Computed values

## amorphous InGaZnO4 of low density (5.24 g/cm³), In atom (neighbours O at 2.15, 2.23, 2.25, 2.30 and 2.47 Å; H at 1.75 Å; nearest metal Zn at 2.96 Å; 1.75 Å from the defect) at interstitial H (charge -1; as H on metal; nearest metals In at 1.7 Å, Ga at 2.7 Å, Zn at 3.0 Å, Zn at 3.3 Å and Ga at 3.5 Å)
r2SCAN ΔSCF results
remark: not checked against measurements; a learned potential made the glass; usually not the lowest form at this charge; without the cell's charged background, about 0.2 eV higher per unit of positive charge
core-electron binding energy shift ΔCEBE of In 3d from the In mean in the defect-free film: -0.12 eV